Simulation summary

Within r2SCAN, Cr diffusing interstitially in Ta (P4_2/mnm) (remark: this method missed its lab check) is found to have an energy of the highest saddle above the substitutional guest of 3.65 eV.
Within RPBE on r2SCAN geometries, Fe diffusing interstitially in W (Pm-3n) (remark: the same calculation in r2SCAN missed its lab check) is found to have an energy of the highest saddle above the substitutional guest of 4.91 eV.
Pd diffusing interstitially in Hf (P6_3/mmc) was studied in optB86b-vdW on r2SCAN geometries (remark: the same calculation in r2SCAN missed its lab check), where its energy of the highest saddle above the substitutional guest equals 2.42 eV.